Simulation summary

HSE06 hybrid DFT run on interstitial H defect in the near-interface region of model 2 of the SiO2/Si(001) stack, 0.1 Å into Si from interface 2, 2 Si bonds at q = +1, 1 Si bonds at q = -1 (remark: one site in one model; includes a wider rearrangement of the stack; this method missed its lab check) finished: +1/0 trap level above the silicon valence band edge = 0.94 eV, depth of the (+1/0) transition level below the Si conduction band edge = 0.18 eV, (+1/0) charge transition level above the VBM of amorphous SiO2 = 4.67 eV, CTL (+1/0) depth below the a-SiO2 CBM = 2.80 eV
optB88-vdW//rev-vdW-DF2 run on surface reaction CH3CH(ads) + O(ads) → CH3C(ads) + OH(ads) on Ir(211) (remark: the same calculation in rev-vdW-DF2 missed its lab check) finished: activation energy relative to the separately adsorbed reactants = 1.80 eV
r2SCAN with semicore states run on amorphous Ga-Zn oxide (Ga:Zn = 5:1), O atom (bonded to 2 Ga and 1 Zn at 1.84 to 2.10 Å), defect-free, quenched sample 2 (remark: such values missed their lab check; a learned potential made the glass) finished: oxygen-17 quadrupolar coupling C_Q = 5.15 MHz
r2SCAN-D4//PBE0-D3(BJ) run on gas-phase reaction Al(CH3CH(CH2)CH3)2(EtCp) → Al(CH3CH(CH2)CH3)(EtCp) + CH3CH(CH2)CH3 (remark: not checked against measurements) finished: molar reaction enthalpy at 298 K = 281.6 kJ/mol
r2SCAN meta-GGA run on wurtzite GaN (P63mc), B on Ga's site next to a vacancy of Ga, net spin 1 μB at charge +2 and 0 μB at charge +1, in a metastable form at charge +1 (remark: the same atoms are lower as another defect; the spin is unsure; may be a broken-symmetry spin state; one charge would lose its carrier to a band; from an extrapolated curve; such values missed their lab check) finished: relaxation energy in charge state +2, from the equilibrium geometry of charge state +1 = 0.48 eV, Huang–Rhys factor in charge state +2, starting from the geometry of charge state +1 = 12
CCSD(T)//PBE0-D3(BJ) run on gas-phase reaction Mg(OtBu)2 → Mg(OH)(OtBu) + Me2C=CH2 (remark: not checked against measurements) finished: single-step barrier height in enthalpy at 298 K = 267.9 kJ/mol
r2SCAN+rVV10 run on Si(111) covered by 1 ML H (one per top Si atom), etch step Cl2(g) → Cl (on a further Si) + Cl (on a further Si), with the surface's Si-Si and Si-Si parted (the first reaction of Cl2 near the Si-Si back bond of (*Si)SiCl3; once the site has reacted with 2 HCl), in-plane supercell area: 1.15 nm2 (remark: this method missed its lab check on barriers; another bond may react more easily) finished: forward activation barrier starting from the adsorbed reactant = 0.74 eV, apparent activation barrier relative to the separated reactants = 0.49 eV, energy barrier for the back reaction = 1.33 eV, overall energy barrier (largest energy rise from any state to any later state) = 0.74 eV
GGA-PBEsol run on Rh (Fm-3m, cubic), vacancy-mediated silver diffusion on the rhodium sublattice, path: the lowest for long-range travel finished: diffusion energy barrier = 2.03 eV
PBEsol on rescaled r2SCAN geometries (VASP) run on SiC (P63mc, hexagonal), Hf_Si at a triple Shockley stacking fault (3SSF) of type (5,3) on (0001), 4H polytype, Zhdanov stacking sequence running towards the silicon face, in the 0 charge state (remark: not checked against measurements) finished: segregation energy at the site closest to the fault plane (relative to the bulk cubic site, negative if bound) = 0.152 eV, segregation energy E_seg from the bulk cubic (k) site to the most favourable site near the fault (negative for binding) = 0.013 eV
r2SCAN+rVV10 run on SiH(NMe2)3 adsorbed on bare RuAl(110), molecular adsorption, coverage 1.00 nm⁻² (remark: at best metastable, as a reacted form is lower in r2SCAN+rVV10) finished: shortest bond from adsorbate N to surface Ru = 2.32 Å, maximum adsorption-induced Si–N bond length change = 0.075 Å, maximum adsorption-induced C–N bond length change = 0.046 Å, maximum adsorption-induced Si–H bond length change = -0.019 Å
r2SCAN meta-GGA run on amorphous InGaZnO4 with a low mass density of 5.53 g cm⁻³, In atom (bonded to 5 O; to 6 O without the defect; 2.58 Å from the defect) at an O vacancy holding two H (charge +2; as one H on metal and a hydroxyl; the missing O was bonded to 2 In, 1 Ga and 1 Zn; nearest metals Ga at 1.7 Å, Zn at 2.0 Å, In at 2.6 Å, In at 2.9 Å and Ga at 3.1 Å) (remark: such values missed their lab check, which had only other elements; a learned potential made the glass) finished: ¹¹⁵In NQCC (C_Q) = 170 MHz, asymmetry ηQ of the quadrupole coupling tensor = 0.31
ωB97X-D3(BJ) run on gaseous SiH2F⁺, singlet, cation of: fluorosilyl radical finished: distance from central Si to ligand H = 1.464 Å, distance between Si and F = 1.541 Å, bond angle ∠(F–Si–H) = 116 degrees, θ(H–Si–H) = 128 degrees